We ran G0W0@ωB97X-D3(BJ)//ωB97X-D3(BJ) on gaseous BH3(OH2) (name: aquatrihydridoboron) and found that its binding energy of occupied level 1 counted down from the HOMO, degenerate levels counted once is 11.4 eV, its binding energy of occupied level 2 counted down from the HOMO, degenerate levels counted once is 11.6 eV, its binding energy of occupied level 3 counted down from the HOMO, degenerate levels counted once is 14.3 eV, its binding energy of occupied level 4 counted down from the HOMO, degenerate levels counted once is 16.2 eV and its binding energy of occupied level 5 counted down from the HOMO, degenerate levels counted once is 19.0 eV.
When the product complex of the gas-phase ligand exchange Ta(CH3O)5 + Si2H6 → TaH(CH3O)4 + CH3OSiH2SiH3 (singlet) is calculated with ωB97X-D3(BJ), the Si–O distance (bond formed in the reaction) is 1.70 angstrom and the Si–O Mayer BO (bond made in the reaction) is 0.90.
We ran rev-vdW-DF2 on Si<sub>2</sub>H<sub>6</sub> on F-precovered Mo(321) (10.8 F/nm²) (1.11 nm² cell) (remark: an adsorbate has partly split; an adsorbed state may be short-lived; it may split as it lands) and found that its minimum bond length from adsorbed-species silicon to surface molybdenum is 2.45 angstrom, its minimum bond length from adsorbed-species hydrogen to surface molybdenum is 1.81 angstrom, its d<sub>max</sub>(Si-H) within the adsorbate is 1.75 angstrom and its Si-Si bond length of the adsorbed species is 2.83 angstrom.
We ran PBEsol ΔSCF on r2SCAN+rVV10 geometries on an Al atom (in C2H6Al; bonded to 2 C, and to 2 Ge of the surface) of the adsorbed product of the step AlMe3 → AlMe2* + Me* on bare Ge(100) slab with p(2×2) dimer buckling (coverage 0.78 per nm²) (remark: its lab check passed, but had no case like this; its calibration, in a metal, may not carry over; the product may have lower forms) and found that its Al 2p3/2 BE (vs. E<sub>vac</sub> of the adsorbate-free surface, one-point calibration to experiment) is 77.22 eV.
We ran hybrid DFT (HSE06) on a nearest-neighbor As<sub>N</sub>–F<sub>N</sub> pair in wurtzite gallium mononitride (charge +1, spin 1/2, about C1 symmetry, nucleus: Ga with 2 N at 1.92 Å and 1 As at 2.28 Å, with the most spin) (remark: this charge is never the stable one) and found that its ⁶⁹Ga quadrupole coupling constant is 36.2 MHz, its nuclear quadrupole coupling asymmetry η is 0.57, its Voronoi spin population of the atom is 0.325 electrons, its atomic s spin population ρ<sub>s</sub> (PAW sphere) is 0.069 electrons, its p contribution to the site's PAW-sphere spin magnetisation is 0.138 electrons and its N<sub>d</sub>↑ − N<sub>d</sub>↓ in the atom's PAW sphere is 0.007 electrons.
We ran r2SCAN+rVV10 on anion-substituted WZ ZnO ([S] = 8.33% of anions) (stress-free, Zn48O44S4 cell) and found that its cell volume divided by the number of cation sites is 24.41 Å^3, its c/a axial ratio is 1.615 and its u<sub>avg</sub> (wurtzite internal parameter) is 0.3787.
We ran DFT (r2SCAN) on F at a regular Si–Si bond near the interface of SiO<sub>2</sub> on relaxed (unstrained) Si<sub>0.25</sub>Ge<sub>0.75</sub>(001) (0.7 Å into the Si0.25Ge0.75 from interface 2) (remark: one site in one model; shallow levels aren't counted; the passivant doesn't stay bonded at the defect; the defect moves or rebonds away from this site) and found that its equilibrium defect charge state across the full band gap of Si<sub>0.25</sub>Ge<sub>0.75</sub> is -1 e.
When the P<sub>i</sub> defect in MgZn<sub>3</sub>Se<sub>4</sub> in P-43m (an ordered alloy) is calculated with hybrid DFT (HSE06) (remark: the guest may have taken a host atom's site), the d<sub>NN</sub>(P–Se) at q = +3 is 2.27 angstrom.